Task: estimate the rev-vdW-DF2 result for triethylaluminium on clean Cu(100) (non-dissociative adsorption, θ = 0.99 nm⁻²).
Answer: shortest interfacial Al-Cu bond, adsorbate Al to substrate Cu 2.50 Å

Task: estimate the rev-vdW-DF2 result for atomic Al adsorbed on Al/Cu-terminated θ-CuAl2(101).
Answer: nearest-neighbour Al_ads–Cu_surf distance 2.53 Å and shortest bond between an Al atom of the adsorbate and an Al atom of the surface 2.70 Å